Calculations on the band of the bend of OH bonded to two Hf (the 3rd highest in wavenumber of 3 such; 3 modes per cell) at the reacting site before the step O-H* + MoO2Cl2 → O-MoO2Cl* + HCl on hydroxylated m-HfO2(001) with 7.6 bridging OH/nm² (cell covering 1.1 square nanometres) with PBEsol (remark: not checked against measurements; less sure, as it couples to atoms that were held) yield an infrared intensity (per cell, field normal to the surface) of 89 km/mol.
Calculations on the band of the O-H stretch of OH bonded to Y (one mode per cell) at the reacting site before the step Y-O-H* + HfCl4 → Y-O-HfCl3* + HCl (earlier: YCp3 binds at O-H and loses Cp as CpH, then H2O replaces the grafted group's Cp with OH, releasing CpH (twice)) on (101) surface of α-cristobalite SiO2 with 4.9 Q³ silanols/nm² (cell covering 1.6 square nanometres) with PBEsol (remark: not checked against measurements; one OH had gained or lost an atom beforehand, which the equation doesn't show) yield an infrared intensity (per cell, field normal to the surface) of 86 km/mol.